Formula, Space group, System, Functional, Remark, Result
Ag2SnSiTe4, Fmm2, "neutral Ag interstitial, 32-atom cell, from the pure elements", HSE, doubtful: it includes the strain energy of another functional's geometry, defect formation energy 1.14 eV
thortveitite-type In2Ge2O7, C2/m, "Mn-for-Ge substitution, 1 in 6", HSE, -, substitutional energy 1.48 eV
YIn3Te4, R-3m, "neutral native In interstitial, 32-atom cell, from the pure elements", GGA-PBEsol, doubtful, defect formation energy 1.01 eV
LaPtGeSi, P2_1/m, "Pb-for-Ge substitution, 1 in 8", HISS, -, DOS near EF (about ±0.4 eV) 0.282 states/eV per atom